We ran HSE06 on Al_Si in alpha-quartz SiO2 (charge +1, spin 1, about C2 symmetry, nucleus: O with 2 Si at 1.59 to 1.63 Å, 2.54 Å from the atom with the most spin, mean of 2 alike) (remark: HSE06, which gave the structure, may spread the hole too far) and found that its isotropic ¹⁷O hyperfine constant A_iso is -5.57 MHz, its ¹⁷O anisotropic HFCC A_aniso (A∥ = A_iso + 2A_aniso) is -6.84 MHz, its electric quadrupole interaction constant eQV_zz/h of O-17 is -4.81 MHz, its asymmetry parameter η is 0.39, its ∫(ρ↑ − ρ↓) dV over the atom's Voronoi cell is 0.075 electrons and its s-orbital spin population in the atom's PAW sphere is 0.002 electrons.